Simulation summary

compound, system, method, remark, NQCC C_Q for ¹⁷O [MHz], asymmetry parameter η of the electric field gradient tensor
a-In2O3, "O atom (bonded to 4 In; 3.68 Å from the defect) at interstitial H (charge +1; as a hydroxyl; nearest metals In at 2.5 Å, In at 2.5 Å, In at 2.6 Å, In at 2.7 Å and In at 2.8 Å)", r2SCAN, such values missed their lab check; a learned potential made the glass, -2.23, 0.73